amorphous In-Zn oxide (In:Zn = 2:1), O atom (bonded to 3 In and 1 Zn at 2.09 to 2.21 Å), defect-free, quenched sample 2 by LAK on r2SCAN geometries (remark: such values missed their lab check; a learned potential made the glass; the sign means little, as η is near 1) -> ¹⁷O quadrupolar coupling constant C_Q 2.16 MHz
α-Al2O3 [R-3c], Ga on Al's site, charge 0, atom: Al with 6 O at 1.85 to 1.97 Å, 3.5 Å from the defect by HSE06 ΔSCF on r2SCAN geometries (remark: such values missed their lab check, which had only other elements) -> change in aluminum 2p binding energy from its perfect-crystal value -0.04 eV
SnO$_{2}$ (amorphous), reaction Sn-O + HF → Sn-F + H-O of one molecule with one Sn-O bond, one site chosen for a low-lying TS, d(Sn–O) = 1.93 Å, ∠Sn–O–Sn = 141°, 5 O on the attacked Sn, 2 Sn on the leaving O by r2SCAN+rVV10 (remark: a learned potential made the glass; other bonds change too; the molecule falls apart with no barrier; the attacked bond doesn't fully break) -> change in zero-point energy on reaction (from the free molecule and the empty glass) 0.11 eV
isolated Mo adatom on W(110) whose top layer contains Au at a fraction of 1/4 by r2SCAN+rVV10 (remark: this method missed its lab check on metal adatoms; the added element's arrangement is assumed) -> adatom adsorption energy E$_{ads}$ (gas-phase atom as zero, negative if bound) -5.153 eV
methylated amorphous SiO$_{2}$ with 2.8 × 10¹⁴ Si-CH$_{3}$/cm² and 1.4 × 10¹⁴ OH/cm² (SiOCH model), reaction OctSH → C8H17S* + H* (by S-H scission, opening one of the surface's Si-O bonds; OctSH = 1-octanethiol), 2.90 nm² of surface per supercell by r2SCAN+rVV10 (remark: not checked against measurements; one patch of a glass that a learned potential made; the slab may have a lower form) -> energy of the adsorbed products relative to the separated reactants -0.59 eV
O vacancy near the Al$_{2}$O$_{3}$/4H-SiC(0001) interface, 4H-SiC(000$\bar{1}$)/a-Al$_{2}$O$_{3}$, C face, interface 2, 2.2 Å into a-Al$_{2}$O$_{3}$, site coordinated by 3 Al by HISS (remark: one site in one model; shallow levels aren't counted; includes a wider rearrangement of the stack; a lower structure may be missing) -> trap charge state in equilibrium with E$_{F}$ at E$_{v}$ of 4H-SiC 2 e, stable charge state at the CBM of 4H-SiC 0.00 e
gaseous MoO(acac)⁺, triplet, cation of: (acetylacetonato)oxomolybdenum by B2GP-PLYP-D3(BJ)//ωB97X-D3(BJ) (remark: the singlet is spin-contaminated, so the true gap may differ much) -> electronic energy difference (singlet minus triplet) 0.26 eV
gaseous AlCl(OtBu), name: (tert-butoxo)chloroaluminium by CCSD(T)//ωB97X-D3(BJ) (remark: not checked against measurements) -> vertical ionization energy 8.30 eV, adiabatic ionisation energy to the rearranged cation 6.99 eV, VEA 1.44 eV, AEA 1.97 eV, vertical detachment energy (VDE) of the anion 2.50 eV
a-InGaZnO$_{4}$ model prepared by cooling at 270 K/ps, Zn atom (bonded to 4 O at 1.91 to 2.05 Å), melt-quench model no. 4, without defects by LAK on r2SCAN geometries (remark: such values missed their lab check; a learned potential made the glass) -> ⁶⁷Zn C_Q 21.7 MHz
β-Sn (221)[1$\bar{1}$0] symmetric tilt grain boundary by r²SCAN (remark: r2SCAN puts another bulk phase lower; the boundary is a wide layer) -> nearest-neighbor Sn-Sn distance 2.91 Å
Si [#227], shear displacement of 1/2[1$\bar{1}$0] across the (111) slip plane, on the shuffle plane, 3% out-of-plane stretch, constant-stress work term included by r²SCAN (remark: not checked against measurements) -> unstable stacking fault energy γ$_{usf}$ with relaxation only normal to the slip plane 1845 mJ/m², fraction of the full slip at which the generalized stacking fault energy peaks, relaxed only along the normal 0.5, theoretical shear strength from the maximum slope of the γ-surface slip path, with relaxation only perpendicular to the slip plane 16.18 GPa
tetragonal TiSrO$_{3}$ [#140], vacancy–H complex (V$_\text{Sr}$–H$_\text{i}$), 0 charge state, S = 1/2, symmetry close to C1 by DD-PBE0 on HSE06 geometries (remark: this charge is never the stable one; some of the distortion may be the host's own) -> combined contribution of all hydrogen atoms to the net spin magnetisation 0.00 electrons, combined contribution of all oxygen atoms to the net spin magnetisation 1.08 electrons, combined contribution of all strontium atoms to the net spin magnetisation -0.01 electrons, combined contribution of all titanium atoms to the net spin magnetisation -0.07 electrons
amorphous CaMgSi$_{2}$O$_{6}$ with one added Co atom, +1 charge state, Fermi level at the middle of the gap, averaged over supercells using the most stable site in each by r2SCAN+rVV10 on r2SCAN geometries (remark: not checked against measurements; a learned potential made the glass; the glass settled further in some cells) -> solution energy relative to bulk Co 1.42 eV, solution energy relative to a free Co atom -3.47 eV
gas-phase reaction TiCl$_{4}$⁻ → TiCl$_{3}$ + Cl⁻ by ωB97M-V//ωB97X-D3(BJ) (remark: not checked against measurements; unsure, as CCSD(T) disagrees) -> dissociation energy D_0 3.13 eV
a-In–Ga–Zn–O with cation ratio In:Ga:Zn = 2:2:1, Zn atom (bonded to 4 O at 1.98 to 2.09 Å), melt-quench model no. 8, without defects by r²SCAN (remark: such values missed their lab check; a learned potential made the glass) -> ⁶⁷Zn C_Q 16.7 MHz, EFG asymmetry parameter η 0.09
Cu$_{2}$O(100) with 5.6 bridging OH/nm² (model of native copper oxide), butanethiol adsorbed, cell footprint 1.43 nm², gas pressure set to 10 Pa by transition-state theory on r2SCAN+rVV10 (remark: not checked against measurements) -> common logarithm of the fraction of sites occupied by the intact molecule at equilibrium at 250 °C, disregarding reactions -6.4
Al$_{3}$YN$_{4}$ [#8], B in an interstitial position (B$_\text{i}$), atomically ordered alloy by DD-RSH-CAM (remark: a lower state may be missing; a charge may not be stable; this method missed its lab check on levels) -> zero-phonon transition energy for hole capture by the q = 0 defect 3.66 eV, relaxation energy E$_{rel}$ (hole capture, initial charge 0) 1.25 eV, mean phonon energy E$_{ph}$ for capture of a hole by the 0 charge state 86 meV, crossing-point barrier for nonradiative multiphonon hole capture by the center in charge state 0 1.16 eV, peak photon energy emitted if hole capture by the 0 charge state is radiative 2.41 eV, emission bandwidth at 300 K for hole capture by a center of charge 0 0.80 eV
a-In–Ga–Zn–O with cation ratio In:Ga:Zn = 3:2:1, Zn atom (bonded to 4 O at 1.89 to 2.02 Å), melt-quench model no. 2, without defects by r2SCAN with semicore states (remark: such values missed their lab check; a learned potential made the glass; the sign means little, as η is near 1) -> ⁶⁷Zn C_Q 17.7 MHz
reaction MoH2(EtCp)2(g) + 4 CH3CH2OH(g) → Mo(s) + 4 CH3CHO(g) + 7 C2H4(g) by RPBE//rev-vdW-DF2 (remark: this method missed its lab check, putting depositions too far uphill) -> electronic contribution to the reaction energy 3.94 eV, free energy change of the reaction at 200 °C, 1 bar of each gas -1.66 eV, free energy change of the reaction at 300 °C, 1 bar of each gas -2.70 eV, free energy change of the reaction at 400 °C, 1 bar of each gas -3.72 eV
Al [Fm-3m], cleavage through a sheet of Pb on Al sites in the (111) plane, 3.63 Pb per nm² or 1 per 4 primitive cells of the plane, neutral cell, cut between atomic planes 2.30 Å apart by PBEsol on rescaled r2SCAN geometries (remark: not checked against measurements) -> change in work of separation per Pb solute atom vs. the undoped crystal, without surface relaxation -0.86 eV, ideal cleavage strength (rigid separation, estimated at the opening where the r2SCAN stress peaks) 8.66 GPa, relative shift of the maximum traction from the pure-crystal value, estimated at the opening of maximum traction in r2SCAN -28.7 %
polar orthorhombic HfO$_{2}$ [#29], F–H complex (F$_\text{O}$–H$_\text{i}$), charge-state-specific ground-state geometry by r²SCAN (remark: not checked against measurements) -> lowest principal value of the defect elastic dipole, q = -2, Fermi energy at the valence-band maximum (expansion positive) 1.8 eV, middle eigenvalue of the elastic dipole tensor, charge state -2, E$_{F}$ at the valence band maximum (positive for lattice expansion) 9.9 eV, maximum principal elastic dipole, charge -2, E$_{F}$ − E$_{VBM}$ = 0 (positive for expansion) 19.1 eV
bare, unpassivated (10$\bar{1}$0) AlN, C atom (in C2H6Al; bonded to 3 H and Al, and to Al of the surface) of reacted AlMe3 (split into C2H6Al (on Al and N) and CH3 (on Al)), at a coverage of 1.08/nm² by HSE06 ΔSCF on r2SCAN+rVV10 geometries (remark: not checked against measurements; other products may be lower) -> C 1s binding energy shift relative to C bonded to 3 H and Al in gas-phase trimethylaluminum -0.52 eV
the gas-phase reaction [MoH5]2 → 2 MoH5 by PBE0-D3(BJ) (remark: not checked against measurements) -> dissociation enthalpy (T = 298 K) 309.5 kJ mol⁻¹, reaction entropy ΔS$_{r}$ (298 K, 1 bar) 193 J/(mol K)
CoSi [#198], substitutional Ta impurity at the Si site (Ta$_\text{Si}$) by r²SCAN -> point-defect relaxation volume from a 216-site supercell calculation 8.6 Å3, nearest defect atom–Co distance 2.43 Å, Q$_{Bader}$(Ta), defect atom 1.32 e
gas-phase reaction MoCl2(NH2)3 → MoCl2(NH2)2 + NH2 by CCSD(T)//PBE0-D3(BJ) (remark: not checked against measurements) -> bond dissociation enthalpy (BDE) at 298 K 274.3 kJ mol⁻¹
a-In–Ga–Zn–O with cation ratio In:Ga:Zn = 1:1:4, O atom (neighbours Zn at 1.97 Å (which has 4 O), Zn at 1.99 Å (4 O), Zn at 2.01 Å (4 O), Zn at 2.03 Å (4 O)), quenched, defect-free, sample ID 3, 1 eV broadening applied, energy calibrant: measured ZnO peak by LAK with a full core hole on r2SCAN geometries (remark: such values missed their lab check; a learned potential made the glass) -> E$_{onset}$ (O K-edge, σ = 0.25 Mb) 531.91 eV, intensity-weighted mean energy of the O K-edge absorption (528–548 eV) 538.51 eV, position of the 1st of 2 absorption peaks at the O K edge 537.1 eV, O K-edge photoabsorption peak location (no. 2 of 2) 545.5 eV
amorphous HfO2 between Ti3AlC(001) electrodes, Al on Ti's site (in the electrode's outer plane; nearest its centre are Al at 0.0 Å, O at 1.9 Å and C at 2.1 Å) in a stack by PBEsol on r2SCAN geometries (remark: atoms' shifts narrowly missed their lab check; one small model of the interface; the stack's own moments are left out) -> initial-state contribution to the defect-induced O 1s binding-energy shift of an atom 1.9 Å from the defect's center -0.01 eV, initial-state contribution to the defect-induced C 1s binding-energy shift of an atom 2.1 Å from the defect's center 0.10 eV, initial-state contribution to the defect-induced Ti 2p binding-energy shift of an atom 2.8 Å from the defect's center -0.03 eV, initial-state contribution to the defect-induced Al 2p binding-energy shift of an atom 2.8 Å from the defect's center 0.09 eV, defect-induced Ti 2p XPS binding energy shift in the initial-state approximation, averaged over 3 atoms located 2.9 Å from the center of the defect -0.07 eV, defect-induced Al 2p XPS binding energy shift in the initial-state approximation, averaged over 2 atoms located 3.0 Å from the center of the defect -0.01 eV
diamond-cubic Ge [#227], substitutional Ni (Ni$_\text{Ge}$), total spin moment of 2 μB in the 0 charge state and 1 μB in the -1 charge state by DD-r2SCAN (remark: the spin is unsure; the carrier changes its orbital on the way; from an extrapolated curve; such barriers missed their lab check, and real ones can be far lower) -> classical barrier to hole trapping by the defect in charge state -1, from configuration-coordinate curves 0.01 eV, Marcus barrier for hole capture in charge state -1 0.03 eV
CH$_{3}$CNCH$_{3}$* dissociation to CH$_{3}$CNCH$_{2}$* + H* on the NiSi(111) surface exposing both Ni and Si by harmonic transition-state theory on rev-vdW-DF2 (remark: this method missed its lab check on barriers; the surface itself rearranges) -> log10 of the forward rate constant in s⁻¹ at 200 °C -0.3, log10 of the forward rate constant in s⁻¹ at 300 °C 1.8, log10 of the forward rate constant in s⁻¹ at 400 °C 3.3, 300 °C reverse rate constant per site at unit coverages, log10(k/s⁻¹) 2.7
AlMe2Cl adsorbed on GaN(0001), with three Cl for every four top Ga atoms, undissociated, 0.95 molecules/nm² by ωB97M-V//r2SCAN+rVV10 (remark: not checked against measurements; the slab has an unscreened polarization field; at best metastable, as a reacted form is lower in r2SCAN+rVV10; a bond of the surface opens) -> adsorption energy relative to ½ [AlMe2Cl]2 -0.12 eV
the reaction HCl* + O* → OH* + Cl* on Co(0001) by rev-vdW-DF2 (remark: not checked against measurements) -> ΔE of reaction with adsorbates at infinite separation -1.52 eV
NiCl$_{2}$⁻ formation through loss of neutral C$_{2}$H$_{4}$ in DEA to gaseous NiCl$_{2}$(C$_{2}$H$_{4}$) by CCSD(T)//ωB97X-D3(BJ) (remark: not checked against measurements) -> E$_{th}$ (thermochemical, 0 K) -2.40 eV